First-principles data

We ran r2SCAN on Zr2CuGa3 (Fmmm) and found that its bare Drude plasma energy is 3.36 eV, its lowest principal unscreened plasma frequency is 2.64 eV, its lowest volume plasmon energy E<sub>p</sub> is 15.77 eV, its solar absorptivity of the opaque material is 48 %, its visible light transmittance of a 10 nm film is 26 % and its width of the hyperbolic region is 0.00 eV.
We ran r2SCAN on Ca<sub>2</sub>Cu<sub>2</sub>Ga<sub>3</sub> (C2/m, No. 12) and found that its volume per atom is 19.0 Å3/atom.
We ran r²SCAN+rVV10 on C10H8F3LiN4O (P-1) and found that its volume per atom is 10.2 Å3/atom.
We ran r2SCAN on CaCoGa<sub>3</sub> (C2/m, No. 12) and found that its elastic tensor component C<sub>11</sub> is 141 GPa, its elastic tensor component C<sub>12</sub> is 47.9 GPa, its elastic tensor component C<sub>13</sub> is 49.5 GPa, its elastic tensor component C<sub>22</sub> is 144 GPa, its elastic tensor component C<sub>23</sub> is 53.6 GPa and its elastic tensor component C<sub>33</sub> is 140 GPa.
We ran r2SCAN on FeRh<sub>3</sub>Ga<sub>4</sub> (P4/mmm, No. 123) and found that its incompressibility is 177 GPa.
We ran r2SCAN on Ni2SeS (Cmm2) and found that its EFG V<sub>zz</sub> (Se) is 5.93 ×10²¹ V/m², its η<sub>Q</sub>(Se) is 0.07, its EFG V<sub>zz</sub> (S) is 2.89 ×10²¹ V/m², its η<sub>Q</sub>(S) is 0.07, its magnitude of C<sub>Q</sub>(S) is 4.84 MHz and its highest ν<sub>NQR</sub>(S) is 2.42 MHz.
When TiCoPt (Cmcm, No. 63) is calculated with r2SCAN, the bare plasma frequency ω<sub>pl</sub> is 3.71 eV, the Fermi velocity v<sub>F</sub> (rms) is 3.74 ×10⁵ m/s, the λ × ρ<sub>0</sub> is 14.5 ×10⁻¹⁶ Ω m², the min. plasma freq. is 1.94 eV, the largest principal plasma frequency is 4.94 eV and the resistivity × MFP along the best axis is 8.18 ×10⁻¹⁶ Ω m².
When MoRh<sub>4</sub>Pt<sub>3</sub> (I4/mmm, No. 139) is calculated with r2SCAN, the DOS at E<sub>F</sub> is 0.89 per eV per atom.
When Mo<sub>4</sub>Fe<sub>2</sub>Si<sub>5</sub> (Ibam, No. 72) is calculated with r2SCAN, the formation energy is -0.33 eV per atom.
We ran r2SCAN on NbNi<sub>4</sub>Cu (F-43m, No. 216) and found that its volume per atom is 11.8 Å3/atom.
We ran r²SCAN+rVV10 on C4H6Cl2N2OV (P-1) and found that its total magnetic moment per atom is 0.06 μB per atom.
When In<sub>2</sub>HfF<sub>11</sub> (Ibam, No. 72) is calculated with r2SCAN, the width of the fully spin-polarized energy window below the VBM is 0.04 eV and the energy of the other spin channel's band edge above the conduction band minimum is 4.26 eV.
When SrPt<sub>4</sub>Si<sub>12</sub> (Im-3, No. 204) is calculated with r2SCAN, the ratio of absorption cross-section to particle volume for a small sphere suspended in water at wavelengths of 400 to 700 nm is 18 μm²/μm³ and the ratio of absorption cross-section to particle volume for a small sphere suspended in water at wavelengths of 700 to 1350 nm is 5.1 μm²/μm³.
We ran r2SCAN on MgGe(PO<sub>4</sub>)<sub>2</sub> (C2/m, No. 12) and found that its VB1–VB2 splitting is 0.51 eV.
When BaGe<sub>7</sub>N<sub>10</sub> (Pc, No. 7) is calculated with r²SCAN + spin-orbit coupling, the SOC-induced valence-band spin splitting is 0.00 meV and the energy separation of the spin-split conduction bands is 0.00 meV.
When V4CrRu (Cmmm) is calculated with r2SCAN (remark: metallic, and in good metals electrons carry most of the heat), the bulk modulus divided by modulus of rigidity is 2.18, the compressional wave velocity is 7.07 km/s, the transverse speed of sound is 3.77 km/s, the mean acoustic wave velocity is 4.21 km/s, the θ<sub>D</sub> is 535 K and the κ<sub>min</sub> is 1.5 W/m·K.
We ran r2SCAN on LaY(AsO<sub>4</sub>)<sub>2</sub> (I-4, No. 82) and found that its incompressibility is 147 GPa.
We ran GW (G₀W₀@r²SCAN) on Li2CaHfF8 (I-4) and found that its theoretical band gap is 12.02 eV.
We ran r2SCAN on RhPt<sub>2</sub> (P-3m1, No. 164) and found that its average partial charge on rhodium by Bader partitioning is 0.20 e and its average partial charge on platinum by Bader partitioning is -0.10 e.
We ran r2SCAN on Nb3MnGa2C2 (P3m1) and found that its ε<sub>2</sub>^inter(3 eV) is 19 and its ε<sub>2</sub>^inter(5 eV) is 14.
When Sr<sub>4</sub>ZnIn (P4/mmm, No. 123) is calculated with r2SCAN, the Zn 3d electron count per atom (filled states) is 10, the occupied Zn 3d band center relative to the Fermi level is -7.10 eV, the In 5s electron count per atom (filled states) is 1.7, the occupied In 5s band center relative to the Fermi level is -5.10 eV, the In 5p electron count per atom (filled states) is 3.0 and the occupied In 5p band center relative to the Fermi level is -1.15 eV.
We ran r2SCAN on half-Heusler HfPdSn and found that its modulus of rigidity (G) is 64.6 GPa, its E-modulus is 167 GPa, its negative ratio of transverse to axial strain is 0.29, its D<sub>calc</sub> is 10.6 g/cm3, its K is 135 GPa and its universal anisotropic index is 0.17.
We ran r2SCAN on Y2MgRu2 (Immm) and found that its incompressibility is 89 GPa.
When K<sub>2</sub>CaSn<sub>2</sub>S<sub>4</sub> (C2/m, No. 12) is calculated with r²SCAN+rVV10 shifted to the HSE06 gap, the n(589 nm) for E ⊥ bc is 2.31, the refractive index along the c axis at 589 nm is 2.80 and the b-axis refractive index at 589 nm is 3.45.